Computed values

Calculations on one NH3 molecule in GeS2 in the amorphous state (at one cell's bottleneck, in a ring of 11 Ge and 11 S atoms, centred 2.4 Å from the nearest atom of the undisturbed glass, closest contact H to S 2.24 Å) with transition-state theory on r2SCAN+rVV10 (remark: not checked against measurements; a learned potential made the glass; may hold only below about 10^-7 Pa; the barrier is only a lower bound for its path; a lower path may be missing; uncertain by an order of magnitude or more; a real film may be far more permeable) yield a base-10 logarithm of the gas permeability of that cell in mol/(m·s·Pa) at 25 °C in the dilute limit of -22.2.